Calculated properties

r²SCAN predicts that a Ga atom (bonded to 4 O; 2.58 Å from the defect) at an O vacancy (charge +2; the missing O was bonded to 1 In and 2 Ga; nearest metals In at 2.5 Å, Ga at 2.6 Å, Ga at 2.8 Å, Zn at 3.3 Å and Zn at 3.3 Å) in underdense amorphous InGaZnO4 of density 4.75 g/cm³ (remark: such values missed their lab check; a learned potential made the glass) has a ⁷¹Ga NMR quadrupolar coupling parameter C_Q of 27.0 MHz and an electric-field-gradient (EFG) asymmetry η of 0.58.
harmonic transition-state theory on RPBE//rev-vdW-DF2 gives the elementary step Al(CH3)2ClF* → Al(CH3)ClF* + CH3* on RhAl(110) with mixed Al/Rh termination (remark: an earlier saddle may be higher) a decadic logarithm of the forward rate coefficient in s⁻¹ at 200 °C of 7.1, a decadic logarithm of the forward rate coefficient in s⁻¹ at 300 °C of 7.8, a decadic logarithm of the forward rate coefficient in s⁻¹ at 400 °C of 8.4 and a log10 of the reverse rate coefficient in s⁻¹ per surface site at 300 °C, for unit coverages of the reacting species of 6.0.
PBEsol + non-self-consistent spin-orbit coupling on rescaled r²SCAN geometries gives an unsupported (001) film with a thickness of 2.28 nm, made of tetragonal tantalum phosphide (TaP) [I4_1md, #109] (16 atomic layers thick, inequivalent surfaces, Ta termination on top) (remark: functionals differ widely on its moments) a DOS at EF of 0.355 states/(eV atom).
ωB97M-V/C-PCM//B3LYP-D4 gives the aqueous hydrolysis of the germanium model compound GeF3-GeH3 at the Ge-Ge bond (in neat water with 3 additional explicit waters, associative route) (remark: this method missed its lab check; the change with temperature is unreliable; ωB97M-V's barriers for Ge and SiGe are far above those from measured etch rates) a log10(k_Eyring/s⁻¹) per bond at 80 °C in pure water of -17.6 and a log10(k_Eyring/s⁻¹) per bond at 160 °C in pure water of -13.7.
DD-PBE0 + transition-state theory with r²SCAN prefactors predicts that an O vacancy in amorphous Ga-Zn oxide (Ga:Zn = 1:5) (150-atom sample no. 4) (remark: a learned potential made the glass; not checked against measurements) has an activation energy Ea for diffusion of the defect with charge +2 between 100 and 400 °C of 1.50 eV and a log10 of the frequency factor D0 for diffusion in cm²/s, charge +2, 100–400 °C of -0.7.
r²SCAN on r²SCAN+rVV10 geometries gives a C atom (bonded to 3 H and N; one of 4 alike) of intact adsorbed SiMe2(NMe2)2 on bare C54-TiSi2(001) (coverage 0.64 per nm²) (remark: the thin slab distorts; the surface is metastable, as it has a lower form) a Bader atomic charge q(C) in the electronic ground state of 0.27 e, a final-state partial charge on C from Bader analysis, including the charge of the core hole of -0.83 e, a Bader electrons gained by the adsorbate upon core-hole creation (overestimates the charge transfer) of 0.37 and a max–min spread in initial-state C 1s chemical shifts among like atoms of 0.38 eV.
transition-state theory on ωB97M-V//r²SCAN+rVV10 gives the reaction O-H* + Hf(NMe2)4 → O-Hf(NMe2)3* + HNMe2 (Hf(NMe2)4 = tetrakis(dimethylamido)hafnium) at a full inhibitor layer of trimethoxy(phenyl)silane (bound by SiPh(OMe)3 + H* → SiC8H11O2* + CH4O; 2.1 per nm²) on amorphous SiO2 film surface with an areal OH density of 4.1/nm² (surface cell area 1.45 nm², p = 10 Pa) (remark: not checked against measurements; one patch of a glass that a learned potential made; the slab has a lower form; the top may be a constrained point on the way into the layer; with estimated vibrations) an activation energy of the reaction from the adsorbed state, from the local Arrhenius slope at 250 °C of 0.44 eV, a lg(k/s⁻¹) for the reaction starting from the adsorbed state, 250 °C of 4.1, a log10(k_−1/s⁻¹) for the reverse step at 250 °C of 0.3 and a log10 of the reaction probability per impingement at T = 250 °C of -7.1.
rev-vdW-DF2 gives an ordered monolayer of the alkyne C20H38 (R-C≡CH → RCC* + ½ H2, R = octadecyl) on pristine (110) facet of Mo (coverage 4.77 molecules nm⁻², 1 per surface cell) (remark: this kind of calculation missed its lab check; such changes were mostly too negative) a ΔΦ of -0.86 eV.